DFT results

The reaction [C6H6N]* + GaCl3 → Cl* + [C6H6N]GaCl2 at a full inhibitor layer of aniline (bound by aniline + OH* → C6H6N* + H2O; 4.2 per nm²) on amorphous HfO2 with 6.7 OH/nm² (1.19 nm² supercell, gas pressure 10 Pa) was studied in transition-state theory on r²SCAN+rVV10 (remark: not checked against measurements; in the adsorbed product the ligand only bridges to the surface; one patch of a glass that a learned potential made; with estimated vibrations), where its Arrhenius activation energy of desorption of the gaseous product (250 °C) equals 1.07 eV, its log10 of the prefactor of desorption of the gaseous product in s⁻¹ (250 °C) equals 19.7 and its log10 of the rate constant of desorption of the gaseous product in s⁻¹ (250 °C) equals 9.4.
The reaction O-H* + AlHMe2 → O-AlHMe* + CH4 (AlHMe2 = hydridodimethylaluminium) at a full inhibitor layer of (dimethylamino)trimethylsilane (bound by SiMe3(NMe2) + H* → SiC3H9* + C2H7N; 2.8 per nm²), less one molecule per cell, on amorphous SiO2 with 4.1 OH/nm² (1.45 nm² supercell) was studied in optB88-vdW//r²SCAN+rVV10 (remark: not checked against measurements; one patch of a glass that a learned potential made; the slab has a lower form), where its transition-state energy (relative to the separated reactants) equals -0.33 eV, its activation barrier (from the adsorbed state) equals 0.67 eV, its shift of the transition-state energy by the inhibitor (inhibited less uninhibited surface, each at its best site) equals 0.59 eV, its reaction energy (from the separated reactants to the adsorbed products) equals -2.70 eV and its reaction energy (from the separated reactants to the separated products) equals -2.43 eV.
MoO2Cl2 adsorbed on a full inhibitor layer of 1,3-diisopropylimidazol-2-ylidene (bound by IiPr → C9H15N2* + ½ H2; 1.7 per nm²) on bare TiN(100) (1.78 nm² cell) was studied in transition-state theory on r²SCAN+rVV10 (remark: not checked against measurements; its electronic state is in doubt; with estimated vibrations), where its Arrhenius activation energy of molecular desorption (400 °C) equals 3.93 eV, its log10 of the prefactor of molecular desorption in s⁻¹ (400 °C) equals 19.1, its log10 of the rate constant of molecular desorption in s⁻¹ (250 °C) equals -18.8, its log10 of the rate constant of molecular desorption in s⁻¹ (400 °C) equals -10.3 and its log10 of the rate constant of molecular desorption in s⁻¹ (550 °C) equals -5.0.
The reaction CoCp(CO)2 → C7H4CoO2* + H* (by C-H scission; CoCp(CO)2 = dicarbonyl(cyclopentadienyl)cobalt) at a full inhibitor layer of acetic acid (bound by AcOH → C2H3O2* + ½ H2; 7.6 per nm²) on clean Ru(0001) surface (1.57 nm² supercell, gas pressure 10 Pa) was studied in transition-state theory on r²SCAN+rVV10 (remark: not checked against measurements; a structure isn't fully relaxed; a surface atom is drawn up, over an unknown barrier; from a constrained structure, not a true saddle; the final products' energy is unknown; the inhibitors move aside, over an unknown barrier; with estimated vibrations), where its log10 of the net rate per site in s⁻¹, ignoring competing reactions (150 °C) equals -71.4, its log10 of the net rate per site in s⁻¹, ignoring competing reactions (250 °C) equals -58.1 and its log10 of the net rate per site in s⁻¹, ignoring competing reactions (350 °C) equals -49.0.
The reaction [C6H6N]* + HfCp2Me2 → Me* + [C6H6N]Hf(C5H5)2Me* (HfCp2Me2 = bis(cyclopentadienyl)dimethylhafnium) at a full inhibitor layer of aniline (bound by aniline → C6H6N* + ½ H2; 2.7 per nm²) on clean W(110) surface (1.48 nm² supercell) was studied in r²SCAN+rVV10 (remark: not checked against measurements; from a constrained structure, not a true saddle; its electronic state is in doubt), where its activation barrier (from the adsorbed state) equals 0.04 eV.